At the r2SCAN level, the neutral Cd vacancy (VCd) in chalcopyrite cadmium tin phosphide shows a change in total cell magnetization due to one vacancy of 0.00 μ_B. At the r2SCAN level, the neutral O vacancy (VO) in rhombohedral Ba9Sc2Si6O24 [R-3] shows a change in total cell magnetization due to one vacancy of 0.00 μ_B. At the r2SCAN level, the neutral Cd vacancy (VCd) in tetragonal KCdAs [P4/nmm] shows a change in total cell magnetization due to one vacancy of 0.00 μ_B. At the r2SCAN level, the neutral W vacancy (VW) in tetragonal Ru2WSi [P4/mmm] shows a change in total cell magnetization due to one vacancy of 0.00 μ_B. According to r2SCAN+rVV10, the neutral Bi vacancy (VBi) in triclinic KBiCu2S3 [P-1] has a change in total cell magnetization due to one vacancy of 1.04 μ_B. According to r2SCAN, a neutral Ga vacancy in Sc2GaTe [Cmcm] has a change in total cell magnetization due to one vacancy of 2.02 μ_B. According to r2SCAN, the neutral O vacancy (VO) in benitoite-type BaTiSi3O9 has a change in total cell magnetization due to one vacancy of 0.00 μ_B. According to r2SCAN, a neutral O vacancy in Sc2MoO6 [P42/mnm] has a change in total cell magnetization due to one vacancy of 2 μ_B. At the r2SCAN level, the neutral N vacancy (VN) in cubic Ti4C3N [Pm-3m] shows a change in total cell magnetization due to one vacancy of 0.00 μ_B. At the r2SCAN level, a neutral Cr vacancy in CrRhGe [P-62m] shows a change in total cell magnetization due to one vacancy of -4.19 μ_B. According to r2SCAN+U, a neutral Fe vacancy in CaFeP2O7 [P-1] has a change in total cell magnetization due to one vacancy of 2 μ_B. At the r2SCAN level, the neutral O vacancy (VO) in triclinic CaHf15O31 [P1] shows a change in total cell magnetization due to one vacancy of 0.00 μ_B.